| crystal | case | method | remark | result |
|---|---|---|---|---|
| a-InGaZnO₄ (cooling rate 3 K/ps) | O atom (bonded to 3 In and 1 Zn; 3.33 Å from the defect) at an O vacancy (charge +2; the missing O was bonded to 2 In and 1 Zn; nearest metals In at 2.2 Å, Zn at 2.5 Å, Ga at 2.9 Å, In at 3.4 Å and Zn at 3.5 Å) | LAK on r2SCAN geometries | such values missed their lab check; a learned potential made the glass | ¹⁷O quadrupolar coupling constant C_Q -2.92 MHz |
| amorphous SiO2 with 4.1 OH per nm² | reaction O-[C4H12NSi]* + Hf(MeCp)2Me2 → O-Hf(MeCp)2Me* + [C4H12NSi]Me (Hf(MeCp)2Me2 = dimethylbis(methylcyclopentadienyl)hafnium) at a full inhibitor layer of bis(dimethylamino)dimethylsilane (bound by SiMe2(NMe2)2 + H* → SiC4H12N* + C2H7N; 2.1 per nm²), less one molecule per cell,, 1.45 nm² cell | r2SCAN+rVV10 | not checked against measurements; a higher saddle may lie on the way; from a constrained structure, not a true saddle; one patch of a glass that a learned potential made; the reference layer relaxed to a lower form; the slab has a lower form; the true top may be higher | transition-state energy relative to the separated reactants 1.89 eV; energy barrier with respect to the adsorbed state 2.76 eV |